interstitial H near the HfO<sub>2</sub>/Ga-terminated GaAs(001) interface, 0.7 Å into the amorphous HfO2 from interface 2, the lower cation-terminated (001) face of GaAs against HfO2, bonded to 1 O at charge +1, bonded to 1 O at charge -1 | DFT-r2SCAN (remark: one site in one model; shallow levels aren't counted) | equilibrium defect charge state across the full band gap of GaAs: 1 e
an As vacancy with added N near the interface of Al2O3 on As-terminated GaAs(001), 0.7 Å into the GaAs from interface 1, the upper As-terminated (001) face of GaAs against Al2O3 | TASK (remark: one site in one model; shallow levels aren't counted) | equilibrium defect charge state across the full band gap of GaAs: 0.00 e